At the LAK level, substitutional La at the Hf site in an amorphous HfO$_2$ stack between TiN(001) electrodes with 5.2 extra O/nm² (2.9 Å from the terminating plane of the electrode at interface 1, local bonding 1 N + 7 O, density per area 8.6×10¹³ cm⁻²) (remark: one site in one model) shows a ΔN$_{Bader}$ of the electrode due to the defect (positive for electrons gained) of -0.40 and a Bader charge of the La atom of 2.21 e.

According to GGA-PBEsol, interstitial N atom in a symmetric Pt(111)/amorphous HfO$_2$/Pt(111) structure (0.9 Å from the terminating plane of the electrode at interface 1, density per area 9.9×10¹³ cm⁻²) (remark: one site in one model) has a ΔN$_{Bader}$ of the electrode due to the defect (positive for electrons gained) of -0.85 and a Bader charge of the N atom of -0.88 e.

At the GGA-PBEsol level, C on the O site of o-Hf$_{0.5}$Zr$_{0.5}$O$_2$ sandwiched between TiN(111) electrodes having 5.6 more O per nm² (1.4 Å from the terminating plane of the electrode at interface 2, local bonding 3 Ti + 1 Zr, density per area 6.3×10¹³ cm⁻²) (remark: one site in one model) shows a ΔN$_{Bader}$ of the electrode due to the defect (positive for electrons gained) of -0.47 and a Bader charge of the C atom of -1.78 e.

According to HSE, the H_O substitution in the TaN(001)/amorphous HfO$_2$/TaN(001) sandwich containing 4.8 extra O per nm² (1.9 Å from the terminating plane of the electrode at interface 1, local bonding 2 Hf + 1 Ta, density per area 8.0×10¹³ cm⁻²) (remark: one site in one model; the defect moves or rebonds away from this site) has a ΔN$_{Bader}$ of the electrode due to the defect (positive for electrons gained) of 0.66 and a Bader charge of the H atom of -0.53 e.

At the HSE level, an O vacancy in a sandwich of monoclinic ZrO$_2$(010) between TiN(001) electrodes (2.0 Å from the terminating plane of the electrode at interface 2, local bonding 1 Ti + 2 Zr, density per area 9.2×10¹³ cm⁻²) (remark: one site in one model) shows a ΔN$_{Bader}$ of the electrode due to the defect (positive for electrons gained) of 0.56.